Simulation summary

| compound | symmetry | case | method | remark | result |
|---|---|---|---|---|---|
| Ga2Pd3Mg3 | Cmcm | - | optB88-vdW | - | mean density of states in a window of roughly ±0.4 eV centred on E_F 0.345 states/eV per atom |
| Ni4Pd3Ge4 | Imm2 | Si substituting for Ge (9-fold site), 1 in 12 | r2SCAN+SOC | - | mean density of states in a window of roughly ±0.4 eV centred on E_F 0.399 states/eV per atom |
| WMoBi4O12 | Cm | - | r²SCAN | doubtful | hole effective mass (harmonic mean over directions) 2.061 m_e |
| InAl | Pmma | - | HSE03 | - | calculated bandgap energy 0.00 eV |
| ZnCd2SeTe2 (010) surface | Cm | 8.8 Å film | HSE03 | - | calculated E_g^dir 2.164 eV |
| 1T'-TaTe2 | - | As substituting for Te (site 2 of 3), 1 in 18 | r2SCAN+D3(BJ) | doubtful: the cells may differ in a second way, such as a distortion that only some of them made, so their differences needn't come from the stated change | unit-cell parameter a 15.07 Å; length of lattice vector b 3.627 Å; cell parameter along the c axis 9.396 Å; atomic volume change ΔΩ/Ω_0 0.349 % |
| CoIr4 | R-3m | - | r²SCAN | - | mean density of states in a window of roughly ±0.2 eV centred on E_F 0.922 states/eV per atom; electron spin polarization in an energy window around E_F -16.06 %; Hill-averaged shear modulus G_H 203.3 GPa; Hill-averaged Young's modulus 507.5 GPa; elastic stiffness coefficient c11 665.0 GPa; elastic stiffness coefficient c12 200.5 GPa |
| Ti3GeC (110) surface | Cmcm | 9.1 Å film | r²SCAN | - | mean density of states in a window of roughly ±0.2 eV centred on E_F 0.734 states/eV per atom |
| NiMn2O8 | - | isolated sheet | GAM | - | ionisation energy 7.90 eV |
| Au8AgZn6 | R-3 | - | PET-OMat-S (machine-learned potential) | - | elastic stiffness coefficient c44 17.18 GPa; Poisson's ratio (Voigt–Reuss–Hill average) 0.397; v_L (polycrystal) 2.983 km/s; speed of sound (shear waves, polycrystal) 1.233 km/s; Debye temperature derived from elastic moduli 158.8 K |
| Sn2Al3RhLa3 (10-10) surface | P-62m | 19.3 Å film | rev-vdW-DF2 | doubtful: it includes the strain energy of another functional's geometry | surface energy per unit area 0.95 J/m² |
| Zn5Co2La (010) surface | Immm | 10.8 Å film | BEEF-vdW | - | mean density of states in a window of roughly ±0.2 eV centred on E_F 0.567 states/eV per atom |
| Sn3HfSe8 | P-1 | - | rVV10 | - | unit-cell parameter a 3.896 Å; length of lattice vector b 6.822 Å; cell parameter along the c axis 12.70 Å |
| Hf3PtS8 | P2/m | sheet, 2 layers | TASK | - | conduction-band effective mass 0.65 m_e |
| Y3Ge2Si2 (001) surface | C2/m | 6.7 Å film | r²SCAN | - | surface energy per unit area 1.02 J/m² |
| Sc6YLa | P-6m2 | - | r²SCAN | - | unit-cell parameter a 6.872 Å; cell parameter along the c axis 5.365 Å |
| Hf3NbAl8 | Cm | Ga substituting for Al (site 2 of 4), 1 in 24 | HSE | - | mean density of states in a window of roughly ±0.4 eV centred on E_F 0.321 states/eV per atom |
| In2Ir (110) surface | Fm-3m | 6.7 Å film | PET-OMat-S (machine-learned potential) | - | surface energy per unit area 0.93 J/m² |
| Ag4Au5Pt | P4/mmm | - | r²SCAN | - | mean density of states in a window of roughly ±0.2 eV centred on E_F 0.280 states/eV per atom |
| Ta3CrAl2C2 | P3m1 | neutral C-on-Al antisite (15-fold site), 32-atom cell | GGA-PBEsol | - | mean density of states in a window of roughly ±0.4 eV centred on E_F 0.487 states/eV per atom |
| Ca3Ni4In4 | - | (001) film, about 8 Å thick (on the ordered crystal's own axes) | GGA-PBEsol | - | unit-cell parameter a 7.690 Å; mean NN distance 2.652 Å; height difference Δz between the highest and lowest atoms 7.105 Å |
| NiTa8B6 | C2/m | far pair | GGA-PBEsol | - | mean density of states in a window of roughly ±0.4 eV centred on E_F 0.418 states/eV per atom; defect pairing energy (negative when pairing is favourable) -0.313 eV |
| Pd2B | Pnnm | Mg substituting for Pd, 1 in 16 | MS0 | doubtful: it includes the strain energy of another functional's geometry | ΔE_sub 0.30 eV |
| Pt3Al | P4/mbm | - | r2SCAN+SOC | - | mean density of states in a window of roughly ±0.4 eV centred on E_F 0.521 states/eV per atom |
| chalcopyrite AlAgS2 | - | Ta substituting for Ag, 1 in 10 | r²SCAN | - | ΔE_sub 3.41 eV |
| Mo2TiWSe8 | Pmm2 | neutral native Mo interstitial, 24-atom cell, from the pure elements | SevenNet-0 (machine-learned potential) | doubtful: it includes the strain energy of another functional's geometry | energy of formation 2.86 eV |
| Sc2ZnAl3 | Pmm2 | - | r²SCAN | - | enthalpy of formation -0.51 eV per atom |
| Hg3S2Se (010) surface | Cc | 12.7 Å film | r²SCAN | - | electron affinity 5.01 eV |
| MnS2O6F2 | P-3 | sheet, 1 layer | LDA+U | - | max. atomic spin moment m_s 4.643 μB; hole effective mass (harmonic mean over directions) 1.868 m_e |
| Ti2C (100) surface | Pnma | 19.8 Å film | r²SCAN | - | workfunction 2.57 eV |
| Ag3Ca5 | Fmmm | neutral Ag vacancy (10-fold site), 32-atom cell, Ag-rich | r²SCAN | - | energy of formation 1.09 eV |
| PtCu | Pmc21 | Au substituting for Pt (next to 9 Cu and 3 Pt), 1 in 12 | r²SCAN | - | mean density of states in a window of roughly ±0.4 eV centred on E_F 0.621 states/eV per atom |